When the Mg_Si defect in Si (charge 0, spin 1, about C3v symmetry, nucleus: Si with 4 Si at 2.35 to 2.36 Å, 3.69 Å from the atom with the most spin, mean of 6 alike) is calculated with PBEsol on HSE06 geometries, the N↑ − N↓ in the atom's Voronoi cell is 0.031 electrons.
When Er on Al's site in alpha-Al2O3 (space group R-3c) (neutral) is calculated with GGA-PBEsol, the on-site IFC of Er (softest axis) is 17.7 eV/Å², the on-site force constant of Er along the intermediate principal axis is 31.7 eV/Å² and the largest eigenvalue of the on-site force-constant matrix of Er is 31.7 eV/Å².
When EtSH adsorbed on bare wurtzite ZnO(10-10) (coverage 0.75 per nm², reacted: split into C2H5S (on Zn) and H (on O), 1 S-H bond opened) is calculated with RPBE-D3//r2SCAN+rVV10 (remark: not checked against measurements; other products may be lower), the reaction energy for chemisorption from the gas, with reaction at the surface (negative = exothermic) is -1.76 eV.
We ran HSE06 on r2SCAN+rVV10 geometries on wurtzite-structure AlN with 16.7% of its cation sites occupied by La ((0001) film, in-plane biaxial strain +1%, a single quasi-random Al40La8N48 configuration, best (lowest) unconstrained path found for reversing P in 48 f.u.) (remark: not checked against measurements) and found that its barrier height for polarization switching is 42.7 meV per formula unit.
When a Zn atom (bonded to 4 O; 3.89 Å from the defect) at interstitial H (charge +1; as a hydroxyl; nearest metals Zn at 2.7 Å, In at 2.7 Å, In at 2.9 Å, Zn at 3.0 Å and In at 3.2 Å) in amorphous InZnO_x (In/Zn = 2/1) is calculated with LAK on r2SCAN geometries (remark: such values missed their lab check; a learned potential made the glass), the ⁶⁷Zn C_Q is -22.2 MHz.
We ran PBEsol ΔSCF on HSE06 geometries on an O atom (bonded to 1 Si at 1.66 Å and 2 Hf at 2.18 to 2.26 Å; 2.1 Å from the defect's centre; 0.1 Å into the amorphous SiO2 from the interface) at an O vacancy (charge +2; 0.5 Å into the monoclinic HfO2 from the interface) in a stack of monoclinic HfO2(001) slab supported on non-crystalline SiO2 (remark: atoms' shifts narrowly missed their lab check; one small model of the interface; atoms move off their sites) and found that its ΔEB(O 1s) relative to the same atom in the defect-free system is 0.88 eV, its O 1s binding-energy shift excluding final-state screening, vs. the same atom with no defect is 0.94 eV and its contribution of final-state screening to the oxygen 1s XPS shift compared with the same atom without the defect is -0.06 eV.
When a surface O atom (bonded to 3 Zr; 0.9 Å below the surface's top heavy atom; one of 6 alike) of bare monoclinic ZrO2(-111) is calculated with HSE06 ΔSCF on r2SCAN+rVV10 geometries (remark: its lab check passed, but had no case like this), the O 1s XPS binding energy on the vacuum scale with single-line experimental calibration is 534.73 eV and the XPS chemical shift of O 1s from the substrate component is -0.45 eV.
We ran PBEsol + transition-state theory with r2SCAN vibrations on the v_Si defect in TiSi2 (space group Fddd, orthorhombic) (axes labelled so that c > b > a) (remark: the same calculation in r2SCAN missed its lab check on diffusion in compounds) and found that its base-10 logarithm of the b-axis defect diffusivity in cm²/s at 300 °C is -6.3.
We ran r2SCAN + transition-state theory with a kT/h prefactor on a Ga dangling bond with two As and one O back-bond near the Al2O3/cation-terminated In0.5Ga0.5As(001) interface (0.5 Å into the In0.5Ga0.5As from interface 1, the upper cation-terminated (001) face of In0.5Ga0.5As against Al2O3, total charge 0, reaction: Ga-H → bare Ga + H in a nearby bond) (remark: one path at one site in one model; the bonds that change differ from those named; not checked against measurements) and found that its log₁₀ of the forward reaction rate (s⁻¹) including zero-point energy at 125 °C is -7.5 and its log₁₀ of the forward reaction rate (s⁻¹) including zero-point energy at 400 °C is 1.1.
We ran RPBE on r2SCAN+rVV10 geometries on one Au atom on free-standing monolayer 1H-WSe2 with O in place of one Se of the upper face (remark: not checked against measurements) and found that its permeation barrier through the sheet from the upper side, relative to the adsorption site where the atom lands is 4.86 eV and its ΔE‡ for upward passage through the sheet, relative to the landing site on the lower face is 4.93 eV.
When an In atom (with a share of the trapped electrons; neighbours O at 2.07, 2.18, 2.21 and 2.30 Å; nearest metal In at 2.97 Å; 4.66 Å from the defect) at interstitial H (charge -1; as a hydroxyl; nearest metals In at 2.4 Å, In at 2.5 Å, In at 2.6 Å, In at 2.8 Å and In at 3.1 Å) in amorphous In2O3 is calculated with LAK ΔSCF on r2SCAN geometries (remark: not checked against measurements; a learned potential made the glass; the structure isn't a minimum in HSE06; metals trap two of the electrons, and in HSE06 such forms are almost never as stable as charge +1; includes a lasting rearrangement of the glass; without the cell's charged background, about 0.2 eV higher per unit of positive charge), the In 3d XPS binding energy shift vs. the mean over In atoms in the defect-free film is -0.13 eV.
When the aqueous cleavage of the Ge-Ge bond of Ge(GeH3)(OH)2-GeH3 (a cluster model of germanium) by HF with H3O⁺ (3 extra explicit H2O, [preassociated etchant] = 1 M, associative mechanism) is calculated with PBE0-D3(BJ)/SMD//B3LYP-D4 (remark: this method missed its lab check; the change with temperature is unreliable; ωB97M-V's barriers for Ge and SiGe are far above those from measured etch rates), the common logarithm of the transition-state theory (TST) rate per bond per second with 1 molar pre-associated etchant at 80 °C is -9.9.
We ran r²SCAN on the Σ39 (111) twist grain boundary in fcc Cu (remark: this method missed its lab check) and found that its grain boundary energy (γgb) is 0.41 J/m2 and its excess volume per area, ΔV/A is 0.12 angstrom.
When a neutral V atom interacting with a neutral In atom in vacuum (lowest-energy electronic state found) is calculated with scalar-relativistic r2SCAN, the energy of the HOMO with the atoms 0.6 Å apart is -3.88 eV, the energy of the HOMO with the atoms 0.7 Å apart is -3.76 eV, the energy of the HOMO with the atoms 0.8 Å apart is -3.03 eV, the energy of the HOMO with the atoms 0.9 Å apart is -2.94 eV, the energy of the HOMO with the atoms 1 Å apart is -3.02 eV and the energy of the HOMO with the atoms 1.1 Å apart is -4.25 eV.
We ran ωB97M-V//PBE0-D3(BJ) on the gas-phase reaction W(NtBu)2F2 → W(NtBu)2F + F and found that its bond dissociation enthalpy (BDE) at 298 K is 561.2 kJ mol⁻¹, its ΔGr at 298 K and 1 bar is 512 kJ mol⁻¹, its ΔGr at 500 K and 1 bar is 479 kJ mol⁻¹ and its ΔGr at 700 K and 1 bar is 445 kJ mol⁻¹.
When near-interfacial V_O defect with one F atom added, a-Al2O3 on a-InGaZnO4 (in the amorphous InGaZnO4, 6.6 Å away from interface 2) is calculated with r²SCAN (remark: one site in one model; a lower structure may be missing; includes a wider rearrangement of the stack; not checked against measurements), the E_bind (> 0 if bound) relative to interstitial F 6.3 Å into amorphous InGaZnO4, EF at CBM (a-InGaZnO4) is 1.31 eV.
We ran ωB97M-V/SMD//B3LYP-D4 on Si–Si bond scission by OH⁻ in water for the silicon model cluster Si(SiH3)F2–SiH3 (3 additional explicit water molecules, 1 M etchant, associative mechanism) (remark: this method missed its lab check) and found that its Gibbs energy change ΔG for forming the prereaction complex from the separated reactants at 25 °C is 26.8 kJ mol⁻¹, its ΔG(separated reactants → TS1) for Si-O formation with 2 H transfers at 25 °C is 31.5 kJ mol⁻¹, its free-energy difference at 25 °C (first intermediate, an adduct, minus separated reactants) is -56.8 kJ mol⁻¹, its free energy of the Si–Si cleavage transition state TS2 at 25 °C relative to the reactants at infinite separation is -13.4 kJ mol⁻¹, its ΔG of the second intermediate vs. separated reactants (bond broken, new group bound to the center, 25 °C) is -23.5 kJ mol⁻¹ and its ΔG‡ of TS3 (step with 2 H transfers) with respect to the separated reactants at 25 °C is -14.2 kJ mol⁻¹.
We ran harmonic transition-state theory on r2SCAN+rVV10//rev-vdW-DF2 on CO(ads) → C(ads) + O(ads) on Rh(111) covered with 4.0 C atoms nm⁻² (lateral cell area: 1.01 nm²) (remark: the same calculation in rev-vdW-DF2 missed its lab check on clean surfaces' barriers; the layer rearranges into a higher form than its reference, and a lower one may exist; the slab's lower magnetic state isn't used) and found that its log10 k_fwd (s⁻¹) at 200 °C is -23.8, its log10 k_fwd (s⁻¹) at 300 °C is -17.6, its log10 k_fwd (s⁻¹) at 400 °C is -13.2, its log10(k_rev/s⁻¹) at 300 °C, per site at unit coverages is -2.5 and its log10(reaction probability per collision from the gas) at 300 °C, site blocking by the layer ignored is -15.8.
When a Ga atom (neighbours O at 1.78, 1.84, 1.85 and 1.86 Å; nearest metal Ga at 2.80 Å; 2.35 Å from the defect) at an O vacancy (charge +2; the missing O was bonded to 3 Ga; nearest metals Ga at 2.2 Å, Ga at 2.4 Å, Ga at 2.7 Å, Ga at 3.4 Å and Ga at 3.5 Å) in non-crystalline Ga2O3 is calculated with r2SCAN ΔSCF (remark: not checked against measurements; a learned potential made the glass; without the cell's charged background, about 0.2 eV higher per unit of positive charge), the Ga 2p XPS binding energy shift vs. the mean over Ga atoms in the defect-free film is 0.19 eV.
We ran RPBE on r2SCAN geometries on Mo on Re's site at the I2 stacking fault on (0001) in Re (space group P63/mmc) (remark: not checked against measurements) and found that its E_seg at the site nearest the fault plane, negative for binding is -0.197 eV.
When gaseous GaMe(CF3)⁺ (singlet, cation of: methyl(trifluoromethyl)gallium) is calculated with ωB97X-D3(BJ), the shortest Ga–C bond length (central atom to ligand) is 1.907 angstrom, the center-to-ligand d_max(Ga–C) is 2.021 angstrom and the bond angle ∠(C–Ga–C) is 180 degrees.
When SnS-structured monolayer GeSe (initially polar structure relaxed at +2% armchair strain and fixed zigzag cell length) is calculated with DFT-LDA (remark: not checked against measurements), the σ_armchair (2D, tension positive) is 0.65 N/m and the σ_2D along the zigzag direction (tensile > 0) is 0.49 N/m.
We ran HSE06-D3//r2SCAN+rVV10 on ZnEt2 adsorbed on 4H-SiC(0001), with one H on each top Si atom (adsorbed as the whole molecule, 0.64 per square nanometre) (remark: not checked against measurements) and found that its ΔE_ads (negative means binding) is -0.54 eV.
When a C atom (bonded to O and 2 C; one of 2 alike) of intact adsorbed acetylacetone (enol) on Mo(110), with half a layer of O in threefold hollows (2×1) (coverage 0.89 per nm²) is calculated with PBEsol ΔSCF on r2SCAN+rVV10 geometries (remark: its lab check passed, but had no case like this; at best metastable, as a reacted form is lower), the C 1s core-level binding energy (CLBE, Fermi-level reference, aligned to one measured peak) is 285.98 eV.
We ran HSE on the Au_i defect in quartz (SiO2) (space group P3_221, trigonal) (charge +2, spin 1/2, about C2 symmetry, nucleus: Si with 4 O at 1.57 to 1.70 Å, 2.88 Å from the atom with the most spin, mean of 2 alike) (remark: the isotropic part lacks core polarization) and found that its A_iso(²⁹Si) is 5.35 MHz and its ²⁹Si anisotropic HFCC A_aniso (A∥ = A_iso + 2A_aniso) is 0.35 MHz.
We ran GGA-PBEsol on cleavage through a sheet of interstitial H in the (0001) plane of Co (space group P63/mmc) (19.12 H per nm² or 1 per primitive cell of the plane, neutral cell, cut between atomic planes 1.98 Å apart) and found that its unrelaxed W_sep at large separation is 3.681 J/m2.
When polar o-HfO2 co-doped on the cation sublattice with La (6.25%) and Ta (6.25%) ((001) film, in-plane biaxial strain +2%, a single quasi-random Hf28La2Ta2O64 configuration) is calculated with r2SCAN+rVV10, the average Bader charge of La is 2.16 e, the average Bader charge of Hf is 2.73 e, the average Bader charge of Ta is 3.03 e and the average Bader charge of O is -1.36 e.
When methanol adsorbed on clean RuAl(110) (adsorbed as the whole molecule, 1.00 per square nanometre) is calculated with vdW-DF2 (remark: the same calculation in r2SCAN+rVV10 missed its lab check), the ΔE_ads (negative means binding) is -0.53 eV.
We ran PBE0-D3(BJ)//ωB97X-D3(BJ) on the gas-phase dissociative ionization e⁻ + TiCl3(OAc) → TiCl3⁺ + OAc + 2 e⁻ (remark: not checked against measurements) and found that its reaction threshold energy from thermochemistry at 0 K is 12.83 eV.
When the gas-phase DEA pathway of PO(OH)2 with PO(OH)⁻ as the ionic fragment and OH as the neutral fragment is calculated with PBE0-D3(BJ)//ωB97X-D3(BJ) (remark: not checked against measurements), the reaction threshold energy from thermochemistry at 0 K is 2.06 eV.
When the reaction Ru(EtCp)2 → C14H17Ru* + H* (by C-H scission, on the surface's metal atoms; Ru(EtCp)2 = bis(ethylcyclopentadienyl)ruthenium) at a full inhibitor layer of bis(dimethylamino)dimethylsilane (bound by SiMe2(NMe2)2 → SiC4H12N* + C2H6N*; 1.1 per nm²), less one molecule per cell, on bare TiN(100) slab (slab cell with a surface area of 1.78 nm²) is calculated with r2SCAN+rVV10 (remark: not checked against measurements), the energy of the adsorbed products relative to the separated reactants is -1.38 eV.
When cyclo[C(CH(CH3)2)CH2CH2CH(CH3)CH2CH2] adsorbed on Ru(10-11) is calculated with rev-vdW-DF2, the nearest-neighbour H_ads–Ru_surf distance is 1.78 angstrom, the nearest-neighbour C_ads–Ru_surf distance is 2.17 angstrom, the maximum C–C bond distance in the adsorbate is 1.54 angstrom and the maximum C-H bond length within the adsorbate is 1.32 angstrom.